Mo monomer on a monolayer of Pd strained pseudomorphically to Cu(100)
functional: transition-state theory on RPBE with r²SCAN+rVV10's prefactor
remark: not checked against measurements; a lower route may have been missed; the adatom is metastable, as it's lower once it enters or rearranges the surface; the adatom is partly embedded, or the surface buckles under it; probably depends on the cell's size; functionals disagree on its spin; the added element's arrangement is assumed; the prefactor is assumed, and may be tenfold off
site-exchange rate per path with a top-layer atom, 25 °C: 5700 s⁻¹
site-exchange rate per path with a top-layer atom, 100 °C: 340000 s⁻¹
site-exchange rate per path with a top-layer atom, 250 °C: 3.6e+07 s⁻¹
site-exchange rate per path with a top-layer atom, 400 °C: 4.8e+08 s⁻¹

ZnGaInO<sub>4</sub> in P2/m, #10, indium monovacancy complexed with a hydrogen interstitial (V<sub>In</sub>–H<sub>i</sub>), Ga and Zn ordered in rows, charge -2, Cs symmetry, local vibrational mode: the 2nd highest of 3, a bend or wag of H across its bond to O
functional: r2SCAN
mode frequency (harmonic): 840 cm-1
harmonic LVM frequency with one ¹⁶O located 0.98 Å from the defect H replaced by ¹⁸O: 836 cm-1

a-In–Ga–Zn–O with cation ratio In:Ga:Zn = 3:1:2, O atom (bonded to 1 In, 1 Ga and 1 Zn; 3.42 Å from the defect) at interstitial H (charge +1; as a hydroxyl; nearest metals Zn at 2.2 Å, Ga at 2.5 Å, Ga at 2.8 Å, Zn at 2.8 Å and In at 3.0 Å)
functional: r2SCAN
remark: not checked against measurements; a learned potential made the glass; without the cell's charged background, about 0.2 eV higher per unit of positive charge; with the core hole its sign may differ
initial-state chemical shift of the O 1s binding energy from its mean in the defect-free film: 0.20 eV
initial-state ΔBE(O 1s) vs. the same atom without the defect: 0.49 eV

gaseous IrH(PF3)4, name: hydridotetrakis(trifluorophosphine)iridium
functional: binary-encounter-Bethe (BEB) theory on Hartree-Fock orbitals with an ωB97M-V threshold
remark: not checked against measurements; Hartree-Fock's electronic state may differ from DFT's
electron-impact total ionization cross section (TICS) at 70 eV: 22.6 Å²
electron-impact total ionization cross section (TICS) at 100 eV: 24.2 Å²
electron-impact total ionization cross section (TICS) at 200 eV: 22.0 Å²
electron-impact total ionization cross section (TICS) at 500 eV: 14.5 Å²
electron-impact total ionization cross section (TICS) at 1000 eV: 9.19 Å²